Crystal	Symmetry	System	Theory	Remark	Result
polar orthorhombic ZrO2 with C substituting for 6.25% of the cations	-	cell relaxed to zero stress, single Zr30C2O64 SQS, lowest-energy polarization inversion path found with no imposed uniformity, 32 f.u.	DFT (LDA)	not checked against measurements	transition-state energy for polarization switching, relative to the initial polar state 58.3 meV per formula unit
amorphous InGaZnO4	-	Zn atom (neighbours O at 1.90, 1.93, 1.98 and 2.03 Å; nearest metal Ga at 2.99 Å; 2.45 Å from the defect) at interstitial H (charge +1; as a hydroxyl; nearest metals Ga at 2.3 Å, Zn at 2.5 Å, Zn at 2.5 Å, In at 2.6 Å and Zn at 2.7 Å)	HSE06 on r2SCAN geometries	such values missed their lab check; a learned potential made the glass	electric quadrupole interaction constant C_Q(⁶⁷Zn) 20.9 MHz; EFG asymmetry parameter η 0.35
Ru(0001) surface with a 1/4 ML p(2×2) oxygen adlayer in hcp hollow sites	-	surface Ru atom (bonded to O and 9 Ru, and to C and Ru of the adsorbate; 1.1 Å below the adsorbate-free surface's top heavy atom; one of 2 alike) beside reacted RuCpEt(CO)2 (split into C7H5O2Ru (on Ru) and C2H5 (on Ru)), coverage = 0.99/nm2	r2SCAN+rVV10	other products may be lower	d(Ru–O) 2.05 Å; length of the shortest ruthenium–ruthenium bond 2.61 Å; longest Ru–Ru bond length 2.83 Å; Ru(surface)-C(adsorbate) bond distance 2.21 Å; distance from Ru to the bonded Ru atom of the adsorbate 2.68 Å
manganese at the Σ19 (116)[1-10] symmetric tilt boundary of body-centered cubic Mo	-	area per solute atom of 0.61 nm²	RPBE	only its sign in r2SCAN was checked against measurements	Rice-Wang embrittlement energy per solute atom, signed negative for embrittlers and positive for cohesion enhancers, solute at its lowest-energy site on either fracture surface 0.02 eV
α-Al2O3	R-3c	aluminum vacancy defect, charge +2, spin 3/2, about C1 symmetry, nucleus: Al with 6 O at 1.82 to 2.00 Å, 3.49 Å from the atom with the most spin	hybrid DFT (HSE06)	a lower, rearranged state exists; the state is in doubt; the sign means little, as η is near 1	quadrupole coupling constant CQ(²⁷Al) -2.84 MHz; EFG asymmetry parameter η 0.95
hydrogen-terminated germanium (110) with one Ge-H bond per top-layer atom	-	etch step (*Ge)(*GeH)2GeH + HF(g) + HF(g) → (*Ge)(*GeH)2GeF + HF(g) + H2(g) (HF replacing H, with a second HF as the proton's relay), in-plane cell area of 1.36 nm²	HSE06-D3(BJ)//r2SCAN+rVV10	its k-points omit Γ, so the gap may be too wide	vacuum-aligned lowest unoccupied level of the product slab, free of gaseous products -2.88 eV
wurtzite GaN with Gd on 8.33% of the cation sites	-	(0001) film at -1% biaxial strain, one quasi-random Ga44Gd4N48 cell	DFT (LDA)	the same calculation in r2SCAN+rVV10 missed its lab check	electronic dielectric constant in the basal plane 5.91; ε∞,∥ 6.13
clean 2×1-reconstructed Si(001) surface	-	gain peak (mostly the scissor of BH2 bonded to Ge) in the infrared difference spectrum (after less before, reacting groups only, field normal to the surface, 20 cm-1 line width) of the step BH3(g) → BH2* + H* (at neighbouring atoms of two dimers in one row (bare Si and bare Ge)), simulation cell of 2.4 nm²	r2SCAN+rVV10	the product may have lower forms	harmonic vibrational frequency 1112 1/cm